Simulation summary

aqueous-phase attack of the HF2⁻ ion that cleaves the Si–N bond of SiF3-N(SiH3)2 (a cluster representing silicon nitride), 1 M etchant, 2 more waters treated explicitly, associative channel by LC-ωPBE-D3(BJ)/SMD//B3LYP-D4 (remark: this method missed its lab check; ωB97M-V's Si-N barriers are far below those from measured etch rates) => free energy of activation ΔG_act (25 °C, max. rise from reactants or any prior minimum) 38.4 kJ mol⁻¹, log10 of the pseudo-first-order Eyring rate constant per bond in s⁻¹ at 25 °C and 1 mol/L etchant 6.1
the aqueous cleavage of the Si-N bond of Si(NHSiH3)2(OH)-NHSiH3 (a cluster model of silicon nitride) by H2O2 (keeping its O-O bond), 3 further explicit waters, etchant at 1 mol/L, an alternative to the lowest path found, associative path by ωB97M-V/SMD//B3LYP-D4 (remark: this method missed its lab check; ωB97M-V's Si-N barriers are far below those from measured etch rates) => free energy of activation ΔG_act (25 °C, max. rise from reactants or any prior minimum) 98.7 kJ mol⁻¹
germanium–oxygen bond rupture by the combined action of HF and H3O⁺ in water for the GeF3–OSi(OH)3 cluster representing germanium silicate, explicit solvation by 3 extra waters, 1 molar etchant in preassociated form, associative channel by r²SCAN-D4/SMD//B3LYP-D4 (remark: this method missed its lab check) => free energy of activation ΔG_act (25 °C, max. rise from reactants or any prior minimum) 38.2 kJ mol⁻¹, log10 of the pseudo-first-order Eyring rate constant per bond in s⁻¹ at 25 °C and 1 mol/L preassociated etchant 6.1
aqueous cleavage of the Si-N bond of the silicon oxynitride cluster model Si(OSiH3)3-NHSiH3 by F⁻ with NH4⁺, explicit solvation by 3 extra waters, 1 molar etchant in preassociated form, associative channel by r²SCAN-D4/SMD//B3LYP-D4 (remark: this method missed its lab check; ωB97M-V's Si-N barriers are far below those from measured etch rates) => free energy of activation ΔG_act (25 °C, max. rise from reactants or any prior minimum) 48.4 kJ mol⁻¹, log10 of the pseudo-first-order Eyring rate constant per bond in s⁻¹ at 25 °C and 1 mol/L preassociated etchant 4.3
the aqueous oxidation of the Si-Ge bond of SiF3-Ge(GeH3)3 (a cluster model of SiGe) by peracetic acid, 3 further explicit waters, etchant at 1 mol/L, an alternative to the lowest path found, multistep oxidation by ωB97M-V/SMD//B3LYP-D4 (remark: this method missed its lab check; ωB97M-V's barriers for Ge and SiGe are far above those from measured etch rates) => free energy of activation ΔG_act (25 °C, max. rise from reactants or any prior minimum) 55.2 kJ mol⁻¹
reaction of NH2OH, via its O atom, with the Ga2O3 cluster model Ga(OH)2(H2O)-OGa(OH)2(H2O) that breaks the Ga–O bond in aqueous solution, explicit solvation by 3 further H2O, 1 mol dm⁻³ etchant, mechanism in which the metal first coordinates the new ligand by ωB97M-V/SMD//B3LYP-D4 (remark: this method missed its lab check; the metal has fewer neighbors than in many solids, so may react far more easily than its film; the metal may hold too few waters; ωB97M-V's barriers on metals are below measured ones; forms with a further bridge, which can be much lower, were left out) => free energy of activation ΔG_act (25 °C, max. rise from reactants or any prior minimum) 29.9 kJ mol⁻¹, log10 of the pseudo-first-order Eyring rate constant per bond in s⁻¹ at 25 °C and 1 mol/L etchant 7.6
the aqueous oxidation of the Si-Si bond of Si(OH)3-Si(SiH3)3 (a cluster model of silicon) by HO2⁻, 3 further explicit waters, etchant at 1 mol/L, multistep oxidation by ωB97M-V/SMD//B3LYP-D4 (remark: this method missed its lab check) => free energy of activation ΔG_act (25 °C, max. rise from reactants or any prior minimum) 40.6 kJ mol⁻¹, log10 of the pseudo-first-order Eyring rate constant per bond in s⁻¹ at 25 °C and 1 mol/L etchant 5.7, log10 of the dilute-limit bimolecular TST rate constant per bond in M⁻¹ s⁻¹ at 25 °C 9.7
aqueous H2O2 + NH3 oxidation of the Si–H bond of SiH3-H, 3 extra explicit water molecules, etchant 1 M with components pre-complexed, non-lowest alternative, concerted one-step oxidation by PBE0-D3(BJ)/SMD//B3LYP-D4 (remark: this method missed its lab check) => free energy of activation ΔG_act (25 °C, max. rise from reactants or any prior minimum) 101.1 kJ mol⁻¹
H-rich nitride or polysilazane cluster SiH(NH2)2-H: Si-H bond cleavage by aqueous HF2⁻, extra explicit waters: 3, etchant: 1 M, mechanism: associative, path: alternative to the lowest found by ωB97M-V/SMD//B3LYP-D4 (remark: this method missed its lab check) => free energy of activation ΔG_act (25 °C, max. rise from reactants or any prior minimum) 100.2 kJ mol⁻¹
reaction in water in which HF, acting with H3PO4, cleaves the Si–N bond of a Si(CH3)2(NH2)-NHSiH3 cluster used to model SiCN, explicit solvation by 3 extra waters, 1 molar etchant in preassociated form, associative channel by ωB97M-V/SMD//B3LYP-D4 (remark: this method missed its lab check; ωB97M-V's Si-N barriers are far below those from measured etch rates) => free energy of activation ΔG_act (25 °C, max. rise from reactants or any prior minimum) 29.2 kJ mol⁻¹, log10 of the pseudo-first-order Eyring rate constant per bond in s⁻¹ at 25 °C and 1 mol/L preassociated etchant 7.7
H2O2/HF oxidation of the Ge-Ge bond in Ge(OH)3-GeH3, a cluster model of germanium, in water, stepwise oxidation, alternative to the lowest path found, 3 added explicit waters, 1 M preassembled etchant by r²SCAN-D4/SMD//B3LYP-D4 (remark: this method missed its lab check; rough, as a constrained structure stands in for a saddle; ωB97M-V's barriers for Ge and SiGe are far above those from measured etch rates) => free energy of activation ΔG_act (25 °C, max. rise from reactants or any prior minimum) 75.6 kJ mol⁻¹
the aqueous cleavage of the Si-N bond of Si(OH)2F-NHSiH3 (a cluster model of silicon nitride) by two HF, 3 further explicit waters, etchant at 1 mol/L, its parts already together, an alternative to the lowest path found, associative path by ωB97M-V/SMD//B3LYP-D4 (remark: this method missed its lab check; ωB97M-V's Si-N barriers are far below those from measured etch rates) => free energy of activation ΔG_act (25 °C, max. rise from reactants or any prior minimum) 44.1 kJ mol⁻¹
solution-phase (water) hydrolytic cleavage of Ge-H in cluster GeH(SiH3)2-H representing SiGe, under acid with H3O⁺, with 3 extra water molecules treated explicitly, 1 mol L⁻¹ etchant, direct pathway involving no adduct by LC-ωPBE-D3(BJ)/SMD//B3LYP-D4 (remark: this method missed its lab check; ωB97M-V's barriers for Ge and SiGe are far above those from measured etch rates) => free energy of activation ΔG_act (25 °C, max. rise from reactants or any prior minimum) 154.3 kJ mol⁻¹, log10 of the pseudo-first-order Eyring rate constant per bond in s⁻¹ at 25 °C and 1 mol/L etchant -14.2
Hf–O bond cleavage in HfF3-OHf(OH)3 (a cluster model of HfO2) by F⁻ in aqueous solution, explicit solvation by 3 further H2O, 1 mol dm⁻³ etchant, mechanism in which the metal first coordinates the new ligand by LC-ωPBE-D3(BJ)/SMD//B3LYP-D4 (remark: this method missed its lab check; the metal has fewer neighbors than in many solids, so may react far more easily than its film; the metal may hold too few waters; ωB97M-V's barriers on metals are below measured ones; forms with a further bridge, which can be much lower, were left out) => free energy of activation ΔG_act (25 °C, max. rise from reactants or any prior minimum) 72.7 kJ mol⁻¹, log10 of the pseudo-first-order Eyring rate constant per bond in s⁻¹ at 25 °C and 1 mol/L etchant 0.1
aqueous-phase scission of the scandium–oxygen bond in Sc(OH)F(H2O)-OSc(OH)2(H2O) (a molecular model for Sc2O3) by the OH⁻ ion, hydrolytic pathway, 1 M etchant, 3 added explicit waters by ωB97M-V/C-PCM//B3LYP-D4 (remark: this method missed its lab check; the metal has fewer neighbors than in many solids, so may react far more easily than its film; the metal may hold too few waters; ωB97M-V's barriers on metals are below measured ones; forms with a further bridge, which can be much lower, were left out) => free energy of activation ΔG_act (25 °C, max. rise from reactants or any prior minimum) 33.9 kJ mol⁻¹, log10 of the pseudo-first-order Eyring rate constant per bond in s⁻¹ at 25 °C and 1 mol/L etchant 6.8
the aqueous cleavage of the Si-Si bond of Si(OH)2-Si on an edge of a ten-atom cage cut from silicon and capped with H, as on a (100) face (a cluster model of silicon) by OH⁻ with N(CH3)4⁺, 3 further explicit waters, etchant at 1 mol/L, its parts already together, associative path by LC-ωPBE-D3(BJ)/SMD//B3LYP-D4 (remark: this method missed its lab check) => free energy of activation ΔG_act (25 °C, max. rise from reactants or any prior minimum) 57.6 kJ mol⁻¹, log10 of the pseudo-first-order Eyring rate constant per bond in s⁻¹ at 25 °C and 1 mol/L preassociated etchant 2.7